DFT results

We ran r²SCAN+rVV10 on the (110) face of Ag2HgGeTeS3 [Cm, No. 8] and found that its surface energy σ is 0.42 J/m².
We ran r2SCAN meta-GGA on the (100) face of V3WRe3Os2Al [I4/mmm, No. 139] and found that its surface energy σ is 3.17 J/m².
When the (013) face of Sr2Pd2Pt [Immm, No. 71] is calculated with r2SCAN meta-GGA, the surface energy σ is 0.94 J/m².
We ran r2SCAN meta-GGA on the (0001) face of WPN [P3m1, No. 156] (remark: may be polar) and found that its surface energy σ is 2.03 J/m².
We ran r2SCAN meta-GGA on the (001) face of DySbO3 [Pnma, No. 62] and found that its surface energy σ is 0.39 J/m².
When the (10-11) face of SF6 (sulfur hexafluoride) [P-3m1, No. 164] is calculated with r²SCAN+rVV10, the surface energy σ is 0.11 J/m².
When the (100) face of Cu2SiO3 [Cmc21, No. 36] is calculated with r2SCAN meta-GGA (remark: may be polar), the surface energy σ is 2.62 J/m².
We ran r2SCAN meta-GGA on the (110) face of α-tungsten disilicide and found that its surface energy σ is 2.44 J/m².
We ran r2SCAN meta-GGA on the (11-1) face of Sr16Bi8Sc7RhO48 [P-1, No. 2] (remark: may be polar) and found that its surface energy σ is 1.25 J/m².
We ran r2SCAN meta-GGA on the (150) face of ordered MgTe0.08S0.92 [Immm, No. 71] (remark: perhaps lowered by a distortion) and found that its surface energy σ is 0.38 J/m².
When the (101) face of Nd2CuInS5 [Pnma, No. 62] is calculated with r2SCAN meta-GGA, the surface energy σ is 0.70 J/m².
We ran r2SCAN meta-GGA on the (001) face of Pd4Sn [I4/m, No. 87] and found that its surface energy σ is 1.49 J/m².
We ran r2SCAN meta-GGA on the (11-20) face of MgTaAs2 [P63/mmc, No. 194] and found that its surface energy σ is 1.14 J/m².
When the (012) face of CuInTeS [I212121, No. 24] is calculated with r²SCAN+rVV10, the surface energy σ is 0.51 J/m².
When the (210) face of TiNiSi-type NbOsSi is calculated with r2SCAN meta-GGA, the surface energy σ is 2.38 J/m².
When the (110) face of zinc-blende ZnPo is calculated with r²SCAN+rVV10, the surface energy σ is 0.36 J/m².
When the (111) surface of α-ZnP2 [P43212] is calculated with r2SCAN meta-GGA, the surface energy σ is 0.78 J/m².
When the (11-21) face of ThTc3B2 [P6/mmm, No. 191] is calculated with r2SCAN meta-GGA, the surface energy σ is 2.13 J/m².
When the (010) face of Ru7Nb9O32 [Fmm2, No. 42] is calculated with r2SCAN meta-GGA, the surface energy σ is 1.15 J/m².
We ran r2SCAN meta-GGA on the (001) surface of TlAgCd2Se2S2 [Fmm2] (remark: may be polar) and found that its surface energy σ is 0.50 J/m².
We ran r2SCAN meta-GGA on the (0001) face of Ca3Pb3Bi6Te16 [R-3m, No. 166] and found that its surface energy σ is 0.07 J/m².
When the (4-3-11) surface of KBa4Sr3Bi3Te3 [R3] is calculated with r²SCAN+rVV10, the surface energy σ is 0.57 J/m².
We ran r²SCAN+rVV10 on the (0001) face of CsLa2SbS2 [P-3m1, No. 164] (remark: may be polar) and found that its surface energy σ is 0.84 J/m².
We ran r2SCAN meta-GGA on the (011) face of Cs8(N3)7(OH) [Pmm2, No. 25] and found that its surface energy σ is 0.14 J/m².
When the (0001) face of Ir3BeSi2 [P-3m1, No. 164] is calculated with r2SCAN meta-GGA (remark: perhaps lowered by a distortion), the surface energy σ is 0.57 J/m².
When the (11-20) face of Na7O3(OH) [R3m, No. 160] is calculated with r2SCAN meta-GGA, the surface energy σ is 0.87 J/m².
When the (01-1) face of BaSr3Be4F16 [P1, No. 1] is calculated with r2SCAN meta-GGA, the surface energy σ is 0.42 J/m².
When the (211) face of V2Ru [I4/mmm, No. 139] is calculated with r2SCAN meta-GGA, the surface energy σ is 3.29 J/m².
We ran r²SCAN+rVV10 on the (201) face of Sr2YGa2S6F [P-421m, No. 113] and found that its surface energy σ is 0.54 J/m².
When the (11-23) face of ScAl2AsTe3 [P3m1, No. 156] is calculated with r²SCAN+rVV10 (remark: perhaps lowered by a distortion), the surface energy σ is 0.68 J/m².
When the (2-1-16) surface of MnZr(BO3)2 [R-3] is calculated with r²SCAN+U, the surface energy σ is 0.97 J/m².
We ran r2SCAN meta-GGA on the (021) face of Ca3SnTe4 [Cmmm, No. 65] and found that its surface energy σ is 0.30 J/m².